Calculated properties

| formula | symmetry | system | method | remark | result |
|---|---|---|---|---|---|
| wurtzite-stannite MgCu₂SiS₄ | - | Ag_Mg center, 1 in 4 | r2SCAN meta-GGA | - | a-axis lattice constant 7.538 angstrom; b lattice parameter 6.408 angstrom; c-axis length 6.191 angstrom; doped-site bond distance d_avg, averaged over the 4 nearest neighbours 2.524 angstrom; lattice volume change on a per-atom basis 0.313 % |
| TaPO₅ | P4/nmm, No. 129 | Ge_P center, 1 in 8 | r2SCAN meta-GGA | doubtful | energy of substitution 5.2 eV |